Simulation summary

[hybrid DFT (HSE06)] cubic Li9 N1 S3 (space group Pm-3m), lead incorporated on the lithium sublattice (PbLi) (8-fold site), site fraction 1/36 (remark: doubtful): net spin moment of the cell = 0.500 μB, largest spin moment on one atom = 0.109 μB
[DFT (PBEsol)] rhombohedral Al3 Ga2 N5 (space group R3m), neutral vacant gallium site (VGa) (site 1 of 2), periodic cell with 40 atoms: net spin moment of the cell = 2.958 μB, largest spin moment on one atom = 0.536 μB
[DFT (PBEsol)] hexagonal Ba1 Cd1 O1 Se1 (space group P63mc), copper incorporated on the cadmium sublattice (CuCd), site fraction 1/8: net spin moment of the cell = 1 μB, largest spin moment on one atom = 0.364 μB
[r2SCAN+rVV10] triclinic Ca2 Mn2 O2 S1 Se1 (space group P1), copper incorporated on the manganese sublattice (CuMn) (9-fold site), site fraction 1/8: net spin moment of the cell = 4 μB, largest spin moment on one atom = 3.984 μB
[LAK] rhombohedral K1 O2 Rh1 (space group R-3m), platinum incorporated on the rhodium sublattice (PtRh), site fraction 1/7: net spin moment of the cell = 1 μB, largest spin moment on one atom = 0.634 μB
[WC] hexagonal WO3 (space group P6/mmm), Ti substituting for W, 11.1% Ti: net spin moment of the cell = 0.010 μB, largest spin moment on one atom = 0.001 μB
[HISS] MgCu2V2O8 (space group C2/m), Hf substituting for V, 1 in 4 (remark: not the ground state): net spin moment of the cell = 3 μB, largest spin moment on one atom = 0.755 μB
[DFT (PBEsol)] orthorhombic Cu1 La3 O6 (space group Cmc21), neutral native lanthanum interstitial (La_i), periodic cell with 40 atoms (remark: doubtful: two programs disagree under PBEsol): net spin moment of the cell = 1 μB